DFT results

monoclinic Ca₃Au₂Zn₉ (C2/m), neutral gold-on-calcium antisite (next to 2 Au and 14 Zn), 28 atoms per supercell, pure elements as reference
functional: MS-B86bl
remark: doubtful: it includes the strain energy of another functional's geometry
ΔEf: 1.5 eV

V3B3C (Cmcm)
functional: DFT (r2SCAN)
heat of formation: -0.8 eV atom⁻¹

(112̄0)-oriented rhombohedral NiCu₂Al surface (R3m), slab thickness = 6.5 Å
functional: hybrid DFT (HSE06)
density of states within about 0.2 eV of the Fermi energy: 0.274 states/eV per atom

BaLa3Ag4 (P4/mmm), neutral Ag vacancy, 32-atom cell
functional: DFT (r2SCAN)
density of states within about 0.4 eV of the Fermi energy: 0.937 states/eV per atom

β-PbO (Pbcm)
functional: vdW-DF-C09
remark: doubtful
hole effective mass (harmonic mean over directions): 6.364 m_0

Sr₂SeBr₂, sulfur atom occupying a bromine lattice site in a sheet, 1 out of 14
functional: SevenNet-l3i5 (machine-learned potential)
substitutional energy: 2.0 eV

monoclinic BaYCuSe₃ (P2₁/m)
functional: AM05
remark: doubtful: it includes the strain energy of another functional's geometry
heat of formation: -1.6 eV atom⁻¹

Heusler MnCo₂Si (Fm3̄m), palladium atom occupying a silicon lattice site, 1 out of 8
functional: MS-PBEl
remark: doubtful: it includes the strain energy of another functional's geometry
substitutional energy: 2.8 eV